According to r2SCAN, KAl7Si2F30 (R-3) has a G of 42 GPa and a modulus of elasticity in tension of 91 GPa.

According to r2SCAN+U, La17Cu6CmO36 (C2/m) has a mean atomic volume of 14.8 A^3/atom.

According to r2SCAN, ZnAl3GeN5 (1 0 -2) (P21, No. 4) has an ionization potential (IP) of 5.57 eV.

According to r2SCAN+rVV10, 1T-VS2 (P-3m1) (remark: the magnetic order is undecided) has a largest atomic magnetic moment of 1.04 μ_B, a saturation magnetization of 0.22 T, a magnitude of the spin polarisation P at the Fermi energy of 63 % and a FM stabilisation energy against the most favourable competing order of 3 meV per magnetic atom.

At the r2SCAN level, Mg3Zn5Hf4O16 (1 0 0) (P2, No. 3) shows a surface formation energy of 2.33 J/m^2.

At the HSE06 level, HfSnN2 (R3m, No. 160) shows a calculated bandgap of 1.51 eV.

According to PBEsol, ScGaO3 (R-3, No. 148) has a mean atomic volume of 10.6 A^3/atom.

According to PBEsol, AgHg2AlO4 (P2/c, No. 13) has a mean atomic volume of 15.5 A^3/atom.

At the r2SCAN level, CaMgS2 (R-3m, No. 166) shows a hydrogenic donor binding energy of 57.1 meV, an orbit radius of a donor electron in the hydrogenic model of 9.8 Å and a static dielectric constant for point-charge screening of 12.7.

According to r2SCAN+rVV10, LiAl6Sb6I (Pmn21, No. 31) has a formation energy from the elements of -0.36 eV atom⁻¹.

According to HSE06, La4Pd2ThTe8 (P2, No. 3) has a calculated minimum direct energy gap of 1.47 eV.

According to r2SCAN, the (031) surface of Hf3Pt2CuInSn2 (Imm2) has a surface formation energy of 1.71 J/m^2.